DFT results

compound; case; method; remark; ⁶⁷Zn NMR quadrupolar coupling parameter C_Q [MHz]; EFG asymmetry parameter η
low-density non-crystalline InGaZnO4 (mass density 5.53 g/cm³); "Zn atom (bonded to 3 O and 1 H; to 4 O without the defect; 1.77 Å from the defect) at an O vacancy holding two H (charge +2; as one H on metal and a hydroxyl; the missing O was bonded to 2 In, 1 Ga and 1 Zn; nearest metals Ga at 1.7 Å, Zn at 2.0 Å, In at 2.6 Å, In at 2.9 Å and Ga at 3.1 Å)"; r2SCAN; "such values missed their lab check; a learned potential made the glass"; -24.6; 0.66